Simulation summary

Formula, Space group, Case, Method, Remark, Result, experiment
Al₆Ge₅, #167, "Pb(Ge) (6-fold site), 1 in 20", r2SCAN, -, cell parameter a 11.50 angstrom; unit-cell edge length c 11.71 angstrom; ⟨d⟩ from the doped site to its 6 NNs 2.782 angstrom; change in cell volume per atom 1.562 %, -
CuSiO3, P21/m, -, r2SCAN+rVV10, not the ground state, cell parameter a 2.835 angstrom; b 8.549 angstrom; unit-cell edge length c 4.608 angstrom, -
Tl₆SI₄, #128, "Cd(Tl) (site 1 of 2), 1 in 24", HSE06, -, cell parameter a 9.452 angstrom; unit-cell edge length c 9.889 angstrom; average nearest-neighbor distance at the doped site 2.603 angstrom; change in cell volume per atom -0.624 %, -
Ag₂GeS₃, #36, "Ga(Ge), 1 in 6", r2SCAN, -, cell parameter a 11.71 angstrom; b 7.034 angstrom; unit-cell edge length c 6.488 angstrom; ⟨d⟩ from the doped site to its 4 NNs 2.291 angstrom; change in cell volume per atom -0.456 %, -
SrCa₃Zn₂, #99, -, r2SCAN, -, cell parameter a 3.748 angstrom; unit-cell edge length c 13.59 angstrom, -
Y₂PtSi₃, #191, "Ti(Y) (next to 12 Si), 1 in 8", r2SCAN, -, cell parameter a 8.069 angstrom; unit-cell edge length c 4.051 angstrom; ⟨d⟩ from the doped site to its 12 NNs 3.039 angstrom; change in cell volume per atom -2.321 %, -
Mg2HfCu9, R-3m, "Li substituting for Cu (site 1 of 3), 1 in 36", PBEsol, -, cell parameter a 4.859 angstrom; unit-cell edge length c 23.84 angstrom; ⟨d⟩ from the doped site to its 6 NNs 2.446 angstrom; change in cell volume per atom 0.244 %, -
Mg₁₂CSe₁₁, #146, far pair, r2SCAN, -, cell parameter a 14.50 angstrom; unit-cell edge length c 20.05 angstrom; shortest C–C distance 6.641 angstrom, -
ZrMn6AlSn5, P-6m2, "In substituting for Sn (site 3 of 4), 1 in 15", PBEsol, -, cell parameter a 5.263 angstrom; unit-cell edge length c 8.753 angstrom; ⟨d⟩ from the doped site to its 15 NNs 3.059 angstrom; change in cell volume per atom 0.098 %, -
Ba₂Mg₂BiSbH₂, #11, -, r2SCAN, -, "cell parameter a 9.372 angstrom; b 4.689 angstrom; unit-cell edge length c 9.548 angstrom; crystal density 5.193 g/cm3; average nearest-neighbor distance 2.792 angstrom; ∠(a, c) of the conventional cell 90.00 degrees", -
Cr₄VTe₈, #164, -, PBEsol, -, cell parameter a 7.750 angstrom; unit-cell edge length c 5.900 angstrom, -
HfZrCoSi₂, #119, -, r2SCAN, -, cell parameter a 3.857 angstrom; unit-cell edge length c 11.20 angstrom; crystal density 7.667 g/cm3; average nearest-neighbor distance 2.526 angstrom; average nearest-neighbor distance around Hf (CN = 8) 2.634 angstrom, -
Mg₃IrZn₈, #8, -, r2SCAN, -, cell parameter a 8.695 angstrom; b 5.020 angstrom; unit-cell edge length c 8.710 angstrom, -
SrCaO₂, #141, -, HSE06, -, cell parameter a 5.009 angstrom; unit-cell edge length c 9.943 angstrom; crystal density 4.252 g/cm3; average nearest-neighbor distance 2.419 angstrom; average nearest-neighbor distance around O (CN = 6) 2.500 angstrom, -
Zr₃In, -, "slab model of the (0001) surface, about 10 Å thick", PBEsol, -, cell parameter a 6.227 angstrom; average nearest-neighbor distance 3.034 angstrom; height difference Δz between the highest and lowest atoms 7.920 angstrom, -
RhPt₅In₂, #55, -, r2SCAN, -, cell parameter a 5.674 angstrom; b 11.35 angstrom; unit-cell edge length c 3.974 angstrom, -
Mg₄Pd₂Sn₅, #10, "Cd(Sn) (site 2 of 3), 1 in 15", r2SCAN, "doubtful: the k-mesh, or the interpolation on it, may be too coarse", cell parameter a 7.637 angstrom; b 3.305 angstrom; unit-cell edge length c 9.339 angstrom; ⟨d⟩ from the doped site to its 12 NNs 3.215 angstrom; change in cell volume per atom -0.819 %, -
Si₃GeSn₂, #156, -, r2SCAN, -, cell parameter a 4.104 angstrom; unit-cell edge length c 20.63 angstrom, -
BeS, #136, -, HSE06, -, cell parameter a 5.891 angstrom; unit-cell edge length c 3.447 angstrom; crystal density 2.281 g/cm3; average nearest-neighbor distance 2.081 angstrom; average nearest-neighbor distance around S (CN = 4) 2.103 angstrom, "BeS (cubic, F-43m): density 2.36 g/cm³ (298 K)"
Nb₂CN, #156, "W(Nb) (site 3 of 4), 25% W", r2SCAN, -, cell parameter a 3.082 angstrom; unit-cell edge length c 10.64 angstrom; ⟨d⟩ from the doped site to its 6 NNs 2.194 angstrom; change in cell volume per atom -2.352 %, -
PdCu₆, #166, "Pt(Cu) (site 3 of 3), 1 in 24", r2SCAN, -, cell parameter a 4.090 angstrom; unit-cell edge length c 17.65 angstrom; ⟨d⟩ from the doped site to its 14 NNs 2.707 angstrom; change in cell volume per atom 1.168 %, -
A15 Ta₃Sn, -, "Be(Sn), 25% Be", r2SCAN, -, cell parameter a 5.253 angstrom; ⟨d⟩ from the doped site to its 12 NNs 2.803 angstrom; change in cell volume per atom -2.371 %, -
HfZrN₂O, #107, -, HSE06, -, cell parameter a 3.994 angstrom; unit-cell edge length c 10.95 angstrom; crystal density 5.968 g/cm3; average nearest-neighbor distance 2.025 angstrom; smallest interatomic separation 1.945 angstrom, -
Hf3MoC4, P-1, -, r2SCAN, -, cell parameter a 3.223 angstrom; b 5.575 angstrom; unit-cell edge length c 5.591 angstrom, -